Computed values

1. Os4Si3Ge in R3: TM calculated band gap 0.49 eV